First-principles data

## rhombohedral Bi2FeAlO6 in R3, no. 146, +3% uniaxial strain along [0001], other dimensions held
SCAN results
magnetic moment: 0.50 μB per atom